isolated system of one neutral yttrium atom and one neutral ruthenium atom, lowest electronic state found by scalar-relativistic r2SCAN → energy of the next electron configuration found above the lowest (1.8 Å apart) 1 eV, energy of the next electron configuration found above the lowest (2 Å apart) 0.16 eV
Pd₈In₂Se in P4/mmm, #123, r2SCAN structure by LAK + Boltzmann transport with a constant mean free path (remark: not checked against measurements) → transverse orbital magnetoresistance Δρ/ρ (averaged over three axes, with field times mean free path at 100 T nm) 2.2 %, transverse orbital magnetoresistance Δρ/ρ (averaged over three axes, with field times mean free path at 1000 T nm) 51 %, longitudinal orbital magnetoresistance Δρ/ρ (averaged over three axes, with field times mean free path at 100 T nm) 0.66 %, longitudinal orbital magnetoresistance Δρ/ρ (averaged over three axes, with field times mean free path at 1000 T nm) 13 %
Sr/1T-SnS₂ monolayer with one upper-face S monovacancy (one Sr atom, no substrate) by RPBE on r2SCAN+rVV10 geometries (remark: not checked against measurements; the highest hop lies on one face, not in the crossing) → barrier to pass through the sheet from its deepest site 1.55 eV
Si dangling bond backed by two C and one N near the nitrided SiO$_{2}$/4H-SiC(11$\bar{2}$0) interface, 0.6 Å into the 4H-SiC from interface 1, total charge 0, reaction: Si• + HF → Si-F + H by LC-ωPBE (remark: one path at one site in one model; not checked against measurements) → energy of the initial state relative to the neutral dangling bond alone and HF in the gas 0.12 eV, energy of the transition state relative to the neutral dangling bond alone and HF in the gas 0.92 eV, reaction energy from separated reactants to separated products -0.77 eV
TaC in Fm3̄m, #225, V_Ta–Cl complex, Cl next to 5 Ta and 9 C, host C displaced off the lattice sites, including the vacancy's formation, Cl taken from Cl2 gas, removed Ta referred to the pure element by RPBE on rescaled r2SCAN geometries (remark: not checked against measurements) → solution energy (without zero-point energy) 7.25 eV, solution energy (with zero-point energy from r2SCAN) 7.29 eV
F in place of O at the 180° domain wall on (100) in polar orthorhombic (Pca21) HfO2, with the tetragonal pattern reversed and the polar layers in register, charge +1, defect at (0.25, 0.75, 0.25) of the non-polar parent's cell, 3-fold O site, one defect per 51 Å² of wall by HSE06 on r2SCAN+rVV10 geometries (remark: not checked against measurements; uncorrected for its images' field, which can attract the wall) → size of its energy difference between the two domains 0.003 eV
SiCl₃CH₃ surface species on a NiSi₂(111) slab with silicon termination by r2SCAN+rVV10//rev-vdW-DF2 (remark: the same calculation in rev-vdW-DF2 missed its lab check on binding energies) → harmonic free energy of adsorption at 10 Pa (200 °C) 0.78 eV, harmonic free energy of adsorption at 10 Pa (300 °C) 1.02 eV, harmonic free energy of adsorption at 10 Pa (400 °C) 1.25 eV
a-Ga₂O₃, O atom (bonded to 3 Ga; 3.62 Å from the defect) (the lower in coupling of 2 such) at an O vacancy holding one H (charge -1; as H on metal; the missing O was bonded to 3 Ga; nearest metals Ga at 1.7 Å, Ga at 1.8 Å, Ga at 2.5 Å, Ga at 3.0 Å and Ga at 3.7 Å) by HSE06 on r2SCAN geometries (remark: such values missed their lab check; a learned potential made the glass; metals trap two of the electrons, and in HSE06 such forms are almost never as stable as charge +1) → quadrupole coupling C_Q of ¹⁷O -6.47 MHz
In-Ga-Zn oxide (amorphous, 1:3:2 metal atomic ratio), Ga atom (bonded to 5 O at 1.84 to 2.09 Å), defect-free, quenched sample 7 by LAK on r2SCAN geometries (remark: such values missed their lab check; a learned potential made the glass; the sign means little, as η is near 1) → quadrupole coupling C_Q of ⁷¹Ga 16.7 MHz
wurtzite AlN with Mg on 25% of the cation sites and Hf on 25% of the cation sites, stress-free, one quasi-random Al24Mg12Hf12N48 cell, single domain by LDA (remark: the same calculation in r2SCAN+rVV10 missed its lab check) → piezoelectric constant d33,f of a clamped film (along c) 26.90 pm/V
non-crystalline Al₂O₃ with 7.2 surface OH groups per square nanometer, reaction [C3H7O]* + Mo(CO)6 → [C3H7O]Mo(CO)5* + CO at a full inhibitor layer of isopropanol (bound by iPrOH + OH* → C3H7O* + H2O; 3.6 per nm²), 1.11 nm² cell, gas at 10 Pa by transition-state theory on HSE06-D3(BJ)//r2SCAN+rVV10 (remark: not checked against measurements; one patch of a glass that a learned potential made; the slab has a lower form; with estimated vibrations) → log10 of the net rate per site in s⁻¹, ignoring competing reactions (150 °C) -16.9, log10 of the net rate per site in s⁻¹, ignoring competing reactions (250 °C) -13.8, log10 of the net rate per site in s⁻¹, ignoring competing reactions (350 °C) -11.6
polar orthorhombic (Pca21) HfO2 with B on 6.25% of the cation sites and compensating vacancies on 1.56% of the O sites, stress-free, one quasi-random Hf30B2O63 cell, uniform polarization reversal through the tetragonal structure by LDA (remark: not checked against measurements; the tetragonal structure is distorted) → switching barrier 82.3 meV per formula unit, energy of the reversed state relative to the start, with the dopants left in place 16.2 meV per formula unit, spontaneous polarization (half the charge switched along c) 50.7 μC/cm²
wurtzite Al0.67Sc0.33N with Ga on 16.7% of the cation sites, (0001) film at -2% biaxial strain, one quasi-random Al24Sc16Ga8N48 cell, lowest unconstrained path found for polarization reversal in 48 formula units by r²SCAN (remark: not checked against measurements) → switching barrier 72.7 meV per formula unit
lone Ag atom on a substrate-free h-BN monolayer having a divacancy, where it lands by r2SCAN+rVV10 (remark: this method missed its lab check) → distance from the sheet's mid-plane 0.58 Å
isolated system of one neutral calcium atom and one neutral osmium atom, lowest electronic state found, relative to the separate atoms by scalar-relativistic PBE0 (remark: not checked against measurements) → interaction energy (0.3 Å apart) 8647.3 eV, interaction energy (0.35 Å apart) 5786.4 eV, interaction energy (0.4 Å apart) 3977.4 eV, interaction energy (0.45 Å apart) 2791.3 eV, interaction energy (0.5 Å apart) 2007.9 eV, interaction energy (0.6 Å apart) 1110.0 eV
Rh2Si in Pnma, antisite disorder, long-range order parameter 0.74, where 1 is ordered and 0 random by PBEsol (remark: the perfect host distorts too) → shortest distance from Si to the nearest Si 2.41 Å, shortest distance from Si to the nearest Rh 2.24 Å, shortest distance from Rh to the nearest Rh 2.47 Å
aqueous half-reaction [MoO2F3(H2O)]⁻ + e⁻ ⇌ [MoOF3(OH)2]²⁻ by PBE0-D3(BJ)/SMD//B3LYP-D4 with no outer waters and a literature proton hydration energy (remark: the same calculation in ωB97M-V/SMD missed its lab check; the method's mean absolute error on like measurements is 0.38 V) → standard reduction potential vs SHE -0.55 V
reaction SiI* + H* → HI* + Si* on Si-terminated TiSi(210) (axes b < c < a) by rev-vdW-DF2 (remark: the saddle is only one stage's, and another may be higher; DFT didn't follow the whole path) → Si-I distance in the transition state (breaking bond) 2.91 Å, I-H distance in the transition state (forming bond) 1.82 Å, magnitude of the transition state's imaginary frequency (rigid slab) 429 cm-1, net Bader charge on the adsorbate in the transition state -0.47 e, zero-point correction to the forward barrier -0.07 eV
a-InGaZnO₄, Ga atom (with a share of the trapped electrons; neighbours O at 1.84, 1.88 and 1.89 Å; nearest metal In at 2.63 Å; 2.2 Å from the defect) at an O vacancy holding one H (charge -1; as H on metal; the missing O was bonded to 1 In and 3 Ga; nearest metals Ga at 2.0 Å, Ga at 2.2 Å, Ga at 2.5 Å, In at 2.5 Å and In at 2.9 Å) by r²SCAN (remark: not checked against measurements; a learned potential made the glass; metals trap two of the electrons, and in HSE06 such forms are almost never as stable as charge +1; without the cell's charged background, about 0.2 eV higher per unit of positive charge; with the core hole its sign may differ) → initial-state Ga 1s binding-energy shift (relative to its element's mean in the defect-free film) 0.17 eV, initial-state Ga 1s binding-energy shift (relative to the same atom without the defect) 0.06 eV
anatase TiO2 in I41/amd, interstitial F, with the pure elements as reservoirs by r2SCAN with HSE06 band edges (remark: a lower state may be missing; the guest may have taken a host atom's site; not checked against measurements) → formation energy with Fermi level in mid gap -0.74 eV, most stable charge with Fermi level in mid gap 1 e
gas-phase dissociative ionization e⁻ + AlH2(SiMe3) → AlH2 + SiMe3⁺ + 2 e⁻ by B2GP-PLYP-D3(BJ)//ωB97X-D3(BJ) (remark: not checked against measurements) → thermochemical threshold energy at 0 K 9.04 eV
monolayer of SnSe isostructural with SnS, in a form with the polar displacement along the diagonal, on its own relaxed lattice by r2SCAN+rVV10 (remark: not checked against measurements) → energy relative to the polar form 15.59 meV per 4-atom cell
Si, Ge-vacancy complex (VSi–GeSi), charge +1, spin 1/2, about Cs symmetry, nucleus: Ge with 3 Si at 2.40 to 2.44 Å, part of the defect, 3.78 Å from the atom with the most spin by HSE06 (remark: sensitive to the k-mesh; the isotropic part lacks core polarization) → isotropic ⁷³Ge hyperfine coupling a -28.2 MHz, axial ⁷³Ge hyperfine coupling b (A∥ = a + 2b) -2.50 MHz
an adlayer of Me-amd on Ru(10-15), 1.69 nm² cell, Me-amd: N,N'-dimethylacetamidinate by rev-vdW-DF2 (remark: a forced packing, past saturation) → work function (4.7 per nm²) 2.96 eV, mean Bader charge per adsorbate (4.7 per nm²) -0.47 e
hydroxylated α-cristobalite SiO₂(101) (single silanols, 4.9 OH/nm²), adsorbed product of the step O-AlMe(OiPr)* + H2O → O-Al(OH)(OiPr)* + CH4 (earlier: AlMe2(OiPr) monomer binds at O-H and loses Me as CH4), coverage 0.61 per nm² by r2SCAN on r2SCAN+rVV10 geometries (remark: the product may have lower forms) → shift of the vacuum level by the adsorbate (relative to the adsorbate-free surface) -0.11 eV
HfZrO₄ in P2₁, #4, Hf-site Na (NaHf), an ordered alloy by r²SCAN (remark: this charge state isn't settled) → distance from the Na atom to its nearest neighbour, O (charge +2) 2.15 Å, displacement of the Na atom from the lattice site (charge +2) 0.33 Å, distance from the Na atom to its nearest neighbour, O (charge 0) 2.09 Å, displacement of the Na atom from the lattice site (charge 0) 0.27 Å
single O-for-S substitution in a freestanding 2H-MoS₂ monolayer strained in plane to ε_xx = ε_yy = −2% by r2SCAN+rVV10 (remark: a lower bound, as the guest's own compounds aren't counted; not checked against measurements) → formation energy when neutral (Mo-rich, with O from O2 gas) -2.99 eV, formation energy when neutral (S-rich, with O from O2 gas) -1.62 eV
short-circuited Hf(0001)/wurtzite Al₀.₇₅Sc₀.₂₅N(0001)/Hf(0001) capacitor, 8 cation planes thick, ordered alloy with zigzag chains of the rarer cation, hcp Hf strained to fit the film, single domain by PBEsol on r2SCAN+rVV10 geometries (remark: not checked against measurements; an interface reacted) → out-of-plane electric field in the film (negative if it opposes the polarization) 4.1 MV/cm
AlP in F-43m, slip by 1/2[1-10] on (110) by HSE06 on r2SCAN geometries (remark: not checked against measurements) → unstable stacking fault energy (also relaxed sideways) 1715 mJ/m²
the gas-phase dissociative electron attachment e⁻ + Ru(allyl)Br(CO)3 → Ru(allyl)Br(CO)2⁻ + CO by PBE0-D3(BJ)//ωB97X-D3(BJ) (remark: not checked against measurements) → thermochemical threshold energy at 0 K -0.44 eV
4H-SiC in P63mc, W on Si's site, 4H polytype, quasi-cubic (k) Si site, neutral, 2 unpaired electrons, 1e20 defects/cm³, 300 K, relaxation-time approximation by PBEsol (partly with r2SCAN force constants) + T-matrix and Boltzmann transport (remark: the same calculation in r2SCAN missed its lab check; leaves out scattering by the defect's spin or reorientation; from a small supercell, whose images affect the defect strongly) → phonon frequency (below which 50% of the heat is carried) 6.0 THz, phonon mean free path (below which 50% of the heat is carried) 85 nm
sublimation Ga2(C5H10N)2H4(s) → Ga2(C5H10N)2H4(g) (C5H10N has SMILES C1CC[N-]CC1), molecular crystal, space group P21/c, 2 formula units per primitive cell by rev-vdW-DF2 (remark: this method missed its lab check on differences between like compounds; this functional's sublimation energies depend on the pseudopotentials) → static sublimation energy (no vibrations) 102.4 kJ/mol, sublimation enthalpy at 298 K 97.9 kJ/mol, energy to separate the crystal into unrelaxed molecules 103.4 kJ/mol, energy change of a free molecule on relaxing from its shape in the crystal -1.0 kJ/mol